DFT results

Calculations on TaCuAl₂ intermetallic (P4/mmm) with DFT (r2SCAN) yield a second-order elastic constant C13 of 97.88 GPa, a second-order elastic constant C33 of 267.6 GPa, a second-order elastic constant C44 of 102.9 GPa, a Poisson's ratio from the Hill-averaged bulk and shear moduli of 0.243, a longitudinal wave speed c_L in a polycrystal of 5.812 km s⁻¹ and a transverse elastic wave velocity in the polycrystal of 3.387 km s⁻¹. With DFT (PBEsol), we obtain for cesium rubidium palladium hydride (CsRbPdH₂) (R3m) a second-order elastic constant C13 of 7.27 GPa, a second-order elastic constant C33 of 23.17 GPa, a second-order elastic constant C44 of 4.38 GPa, a Poisson's ratio from the Hill-averaged bulk and shear moduli of 0.344, a longitudinal wave speed c_L in a polycrystal of 2.233 km s⁻¹ and a transverse elastic wave velocity in the polycrystal of 1.088 km s⁻¹.